monoclinic AgAuSe4 (space group P2_1/m) | r2SCAN+rVV10 | elastic constant C11: 41.9 GPa | elastic constant C12: 35.0 GPa | elastic constant C13: 18.8 GPa | elastic constant C22: 74.4 GPa | elastic constant C23: 21.8 GPa | elastic constant C33: 115 GPa
tetragonal ordered Sr0.5Ca0.5Te2 (space group P4/nbm) | r2SCAN+rVV10 | bulk modulus B_0: 39 GPa
Sr4Nb2O9 (space group P-1) | r2SCAN | conduction-band effective mass along b: 0.54 m_e | electron effective mass perpendicular to the bc plane: 3.5 m_e
orthorhombic Cu2CoSiS4 (space group Pmn2_1) | r2SCAN | shortest Si–S distance: 2.14 Å | shortest Co–S distance: 2.26 Å | shortest Cu–S distance: 2.27 Å
monoclinic Ba2Pd6AlGe (space group C2/m) | r2SCAN | Ge 4s electron count per atom (filled states): 1.4 | band center ε_4s − E_F of occupied Ge states: -9.19 eV | Ge 4p electron count per atom (filled states): 3.0 | band center ε_4p − E_F of occupied Ge states: -3.14 eV
rhombohedral Ca2Au2Zn15 (space group R-3m) | r2SCAN | elastic constant C11: 147 GPa | elastic constant C12: 56.6 GPa | elastic constant C13: 48.8 GPa | elastic constant C33: 156 GPa | elastic constant C44: 30.8 GPa | elastic constant C14: 0.2 GPa
tetragonal Pd5AuP (space group P4/mmm) | r2SCAN | modulus of rigidity: 50.0 GPa | modulus of elasticity: 137 GPa | ν: 0.37 | ρ: 11.8 g/cm3 | bulk modulus of elasticity: 176 GPa | elastic anisotropy index Aᵁ: 0.76
WNi4Pd3 (space group I4/mmm) | r2SCAN | CIE L*: 85 | CIELAB a*: -1 | CIELAB yellow-blue coordinate b*: -1 | C*: 1